DFT results

At the r2SCAN+rVV10 with HSE06 band edges level, Na2O (111) with a Fe (110) overlayer shows an electron barrier of 2.46 eV.

At the r2SCAN+rVV10 with HSE06 band edges level, the SiTe2 (0001)/PbSe (111) interface (remark: this method failed a lab check: a barrier's change between two metals on one substrate) shows a hole barrier of -0.210 eV.

At the r2SCAN+rVV10 with HSE06 band edges level, F-43m ZnS(110) on Fm-3m MgO(100) shows a valence offset (film less substrate) of -0.255 eV and a conduction offset (film less substrate) of -3.54 eV.

At the r2SCAN+rVV10 with HSE06 band edges level, the Cu2SiS3 (010)/BaSnO3 (110) heterointerface, coincidence cell 2 shows a valence offset (film less substrate) of 2.35 eV and a conduction offset (film less substrate) of 2.27 eV.

According to r2SCAN+rVV10, TlInTe2 (110) covered by In (101) (remark: this method failed a lab check: work of separation) has a work of separation of 0.368 J/m².

According to r2SCAN+rVV10, Pbcm TlF(100) on Fm-3m CdO(100) has a work of separation of 0.458 J/m², a shortest distance across of 3.13 Å and an interface dipole of 0.0135 eV.

According to r2SCAN+rVV10, Bi2MoO6 (100) covered by rhombohedral BaTiO3 (11-20) has a work of separation of 1.98 J/m² and a shortest distance across of 1.84 Å.

At the r2SCAN with HSE06 band edges level, V/a-HfO2 (remark: a learned potential made the glass; doubtful) shows a hole barrier of 4.12 eV.

According to r2SCAN+rVV10, Cu2CdSiTe4 (001) covered by Ti2GaN (10-11) has a shortest distance across of 2.51 Å and an interface dipole of -0.314 eV.

According to a dielectric-dependent hybrid with spin–orbit coupling, the BaGe0.5Ti0.5O3/KNbO3 interface on a (001) SrTiO3 substrate (remark: this method failed a lab check: barrier for electrons) has an electron barrier from the first layer into the second of -1.50 eV.

According to HSE06 with spin–orbit coupling, Zn0.9375Cd0.0625S/Zn0.875Mg0.125S on Zn0.375Mg0.625S(110) has an electron barrier from the first layer into the second of 0.104 eV, a hole barrier from the first layer into the second of 0.110 eV, a calculated first layer's gap of 2.92 eV and a calculated second layer's gap of 3.14 eV.

According to r2SCAN+rVV10, KHgF3 (100) covered by Al (100) (remark: this method failed a lab check: work of separation) has a work of separation of 3.36 J/m².

At the r2SCAN+rVV10 with HSE06 band edges level, the CuInS2 (103)/Cs2S (100) heterointerface shows a valence offset (film less substrate) of 0.0219 eV and a conduction offset (film less substrate) of -2.01 eV.

According to r2SCAN+rVV10 with HSE06 band edges, P4mm PbTiO3(210) on P4/nmm CaHBr(001) has a valence offset (film less substrate) of 0.971 eV and a conduction offset (film less substrate) of -1.33 eV.

According to r2SCAN+rVV10, SrN2O6 (100) covered by NaCl (100) has a work of separation of 0.184 J/m², a shortest distance across of 2.57 Å and an interface dipole of 0.210 eV.

At the r2SCAN+rVV10 level, SiH on phosphorene shows a binding energy of 10.4 meV/Å², a spacing of 2.70 Å and an interface dipole of -0.0298 eV.